{"compound": "Co4GeSi", "space_group": "Pmn21", "system": "double counting: fixed, bands: pbesol, kelvin: 600", "method": "PBEsol+DMFT at 600 K with a fixed double counting, paramagnetic", "paramagnet's gap by DMFT [eV]": 0.0, "mass enhancement by DMFT": 1.63, "electronic heat capacity coefficient γ by DMFT, per formula unit [mJ/(mol K²)]": 33.5, "paramagnet's largest lasting local moment along one axis by DMFT [μB]": 0.33, "largest instantaneous local moment along one axis by DMFT [μB]": 1.43}
{"compound": "Hf3ZrCrFeAl6", "space_group": "P3m1", "system": "double counting: fixed, bands: pbesol, kelvin: 300", "method": "PBEsol+DMFT at 300 K with a fixed double counting, paramagnetic", "paramagnet's gap by DMFT [eV]": 0.0, "mass enhancement by DMFT": 2.45, "electronic heat capacity coefficient γ by DMFT, per formula unit [mJ/(mol K²)]": 49.6, "paramagnet's largest lasting local moment along one axis by DMFT [μB]": 1.42, "largest instantaneous local moment along one axis by DMFT [μB]": 2.66}
{"compound": "CoNi", "space_group": "#164", "system": "double counting: fixed, bands: pbesol, kelvin: 600", "method": "PBEsol+DMFT at 600 K with a fixed double counting, paramagnetic", "paramagnet's gap by DMFT [eV]": 0.0, "mass enhancement by DMFT": 1.97, "electronic heat capacity coefficient γ by DMFT, per formula unit [mJ/(mol K²)]": 21.6, "paramagnet's largest lasting local moment along one axis by DMFT [μB]": 0.73, "largest instantaneous local moment along one axis by DMFT [μB]": 1.61}
{"compound": "Fe3CoNi4B4", "space_group": "Aem2", "system": "double counting: fixed, bands: r2scan, kelvin: 600", "method": "r2SCAN+DMFT at 600 K with a fixed double counting, paramagnetic", "paramagnet's gap by DMFT [eV]": 0.0, "paramagnet's largest lasting local moment along one axis by DMFT [μB]": 1.19, "largest instantaneous local moment along one axis by DMFT [μB]": 2.04}
{"compound": "Fe3Ni4Zn", "space_group": "#123", "system": "u: 7.0, double counting: fixed, bands: r2scan, kelvin: 600", "method": "r2SCAN+DMFT at 600 K with U = 7 eV and a fixed double counting, paramagnetic", "paramagnet's gap by DMFT [eV]": 0.0, "paramagnet's largest lasting local moment along one axis by DMFT [μB]": 2.31, "largest instantaneous local moment along one axis by DMFT [μB]": 2.61}
{"compound": "Co3Pt", "space_group": "#187", "system": "double counting: fixed, bands: r2scan, kelvin: 600", "method": "r2SCAN+DMFT at 600 K with a fixed double counting, paramagnetic", "paramagnet's gap by DMFT [eV]": 0.0, "paramagnet's largest lasting local moment along one axis by DMFT [μB]": 0.90, "largest instantaneous local moment along one axis by DMFT [μB]": 1.65}
{"compound": "Fe5Rh8Si3", "space_group": "#221", "system": "double counting: fixed, bands: r2scan, kelvin: 600", "method": "r2SCAN+DMFT at 600 K with a fixed double counting, paramagnetic", "paramagnet's gap by DMFT [eV]": 0.0, "paramagnet's largest lasting local moment along one axis by DMFT [μB]": 2.86, "largest instantaneous local moment along one axis by DMFT [μB]": 3.01}
{"compound": "NiPd3Si4", "space_group": "#11", "method": "PBEsol+DMFT at 600 K with a fixed double counting, paramagnetic", "paramagnet's gap by DMFT [eV]": 0.0, "mass enhancement by DMFT": 1.06, "electronic heat capacity coefficient γ by DMFT, per formula unit [mJ/(mol K²)]": 5.4, "largest instantaneous local moment along one axis by DMFT [μB]": 0.98, "paramagnet's largest lasting local moment along one axis by DMFT [μB]": 0.04}
{"compound": "Co8Ge", "space_group": "#148", "system": "double counting: fixed, bands: r2scan, kelvin: 600", "method": "r2SCAN+DMFT at 600 K with a fixed double counting, paramagnetic", "paramagnet's gap by DMFT [eV]": 0.0}
{"compound": "AcThFe4Ge4", "space_group": "#12", "system": "double counting: fixed, bands: r2scan, kelvin: 600", "method": "r2SCAN+DMFT at 600 K with a fixed double counting, paramagnetic", "paramagnet's gap by DMFT [eV]": 0.0, "paramagnet's largest lasting local moment along one axis by DMFT [μB]": 0.83, "largest instantaneous local moment along one axis by DMFT [μB]": 1.99}
{"compound": "MnZn2As2", "space_group": "#166", "system": "u: 5.4, double counting: fixed, bands: r2scan, kelvin: 600", "method": "r2SCAN+DMFT at 600 K with U = 5.4 eV and a fixed double counting, paramagnetic", "paramagnet's gap by DMFT [eV]": 0.0, "paramagnet's largest lasting local moment along one axis by DMFT [μB]": 4.32, "largest instantaneous local moment along one axis by DMFT [μB]": 4.38}
{"compound": "HfV2C", "space_group": "P4/nmm", "system": "double counting: fixed, bands: pbesol, kelvin: 600", "method": "PBEsol+DMFT at 600 K with a fixed double counting, paramagnetic", "paramagnet's gap by DMFT [eV]": 0.0, "mass enhancement by DMFT": 1.35, "electronic heat capacity coefficient γ by DMFT, per formula unit [mJ/(mol K²)]": 12.2, "paramagnet's largest lasting local moment along one axis by DMFT [μB]": 0.42, "largest instantaneous local moment along one axis by DMFT [μB]": 1.92}